According to DFT (r2SCAN), interstitial O adjacent to interstitial O in monoclinic ZrO<sub>2</sub> (space group P2<sub>1</sub>/c) (charge -2, C1 symmetry) has a bond length O-O (at the defect) of 1.438 Å and a net spin moment of 0 μB.